Computed values

## I-AuBr
r2SCAN+SOC results
r2SCAN+SOC band gap: 1.73 eV

## Na2GeOSe2 in Cmc21
r2SCAN+SOC results
r2SCAN+SOC band gap: 2.18 eV

## KSb2O4H2Te2 in R-3
r2SCAN+SOC results
r2SCAN+SOC band gap: 0.57 eV

## sodium lanthanum actinium sulfide Na3LaAc2S6 in C2/m
r2SCAN+SOC results
r2SCAN+SOC band gap: 3.02 eV

## SnS2 in Ibam
r2SCAN+SOC results
r2SCAN+SOC band gap: 2.43 eV
lab value: SnS2 (hexagonal, P-3m1): band gap = 2.3 eV

## LiGeCl3 in R3m
r2SCAN+SOC results
r2SCAN+SOC band gap: 4.57 eV

## AgAsSe2 in R-3
r2SCAN+SOC results
r2SCAN+SOC band gap: 1.11 eV
lab value: AgAsSe2 (rocksalt (B1), Fm-3m): band gap = 0.9 eV

## CuScOS in P2221
r2SCAN+SOC results
r2SCAN+SOC band gap: 1.62 eV

## Mg2Hg2OF6 in Fd-3m
r2SCAN+SOC results
r2SCAN+SOC band gap: 1.52 eV

## BaV(BF4)F6 in Pnma
r2SCAN+SOC results
r2SCAN+SOC band gap: 3.29 eV

## AgMg2AlS4 in I-42m
r2SCAN+SOC results
r2SCAN+SOC band gap: 2.93 eV

## RbNaSO4 in P31c
r2SCAN+SOC results
r2SCAN+SOC band gap: 5.38 eV

## CaAl2SiO6 in P1
r2SCAN+SOC results
r2SCAN+SOC band gap: 5.59 eV

## TlPbI2Br in Cmcm
r2SCAN+SOC results
r2SCAN+SOC band gap: 1.81 eV

## C12H16BN6NaS3 in P-1
r2SCAN+SOC results
r2SCAN+SOC band gap: 3.50 eV

## CdZnTeSe in P3m1
r2SCAN+SOC results
r2SCAN+SOC band gap: 0.11 eV